PbCuIrO5 (lead copper iridium oxide) in C2/m, No. 12 by r2SCAN+U -> energy of formation -1.01 eV/atom
Ba2As6O11 in P1, No. 1 by r2SCAN meta-GGA -> mean electron mass 4.00 m_e
Zr3CN2 in P-3m1, No. 164 by r2SCAN meta-GGA -> wavelength (dip in reflectance) 480 nm, reflectance (dip in reflectance) 15 %
PdPt6B3 in P1 by r2SCAN meta-GGA -> permittivity at 633 nm (ε1) -1.1, permittivity at 633 nm (ε2) 22